Calculated properties

With RPBE, we obtain for N on B's site next to interstitial H in h-BN (P63/mmc) (at the measured lattice, charge +1, C3v symmetry) a distance H···N (to the nearest acceptor that the defect's H faces) of 1.844 Å and a bond length N-H (at the defect) of 1.058 Å.

With DFT-r2SCAN, we obtain for the Ga-H pair (Ga_Al–H_i) in AlN (aluminium nitride) (charge +1, Cs symmetry, atom: the defect's H, with 1 N as neighbours) (remark: the structure may be metastable in r2SCAN) a distance H···N (to the nearest acceptor that the N-H faces) of 2.51 Å, a distance N···N (to the nearest acceptor that the N-H faces) of 3.32 Å and an angle N-H···N (to the nearest acceptor that the N-H faces) of 137 degrees.